Simulation summary

MACE-MPA-0 (machine-learned potential) gives CuAgCdSnS4 (I-4) a bulk modulus of 54 GPa.